Zn4SiGeO8 (I-4, #82)
functional: DFT-r2SCAN
computed electronic band gap: 2.9 eV

Cu2In2SiGeSe8 (C2, #5)
functional: DFT-HSE06
computed electronic band gap: 2.0 eV

iron diboride, film, in (10-10) orientation,, thickness ≈ 10 Å, Mn substituted for the outermost Fe
functional: DFT-PBEsol
magnetic moment per atom: 0.1 μ_B/atom

H4CuBO4Cl (P4/n, #85)
functional: DFT-PBEsol
computed largest Eg near the Fermi energy: 3.105 eV
computed energy gap between occupied and unoccupied states: 0.238 eV

CoCrAs2 (Pmn21), (100) surface, 3.5 Å film
functional: r2SCAN+rVV10
DOS near EF (about ±0.4 eV): 0.527 states/eV per atom
spin polarization near the Fermi level: -19.31 %
largest atomic spin magnetic moment: 2.888 μ_B

VNi6Si (P4/mmm, #123), Pt_Ni defect (next to 8 Ni and 4 Si), 16.7% Pt substitution
functional: HSE12s
remark: doubtful: the average over energy may be far from the value at the Fermi level itself, and can even change the other way
DOS near EF (about ±0.4 eV): 0.525 states/eV per atom

BaAuZn2Ge (I4mm, #107), In_Au defect, site fraction 1/5
functional: DFT-PBEsol
substitution energy: 0.6 eV

TlMnVCl6 (P312, #149), Cu_i (q = 0) defect, 27-site supercell
functional: DFT-HSE06
DOS near EF (about ±0.4 eV): 0.171 states/eV per atom
spin polarization near the Fermi level: 100 %
net magnetic moment of the simulation cell (spin only): 22 μ_B
largest atomic spin magnetic moment: 4.582 μ_B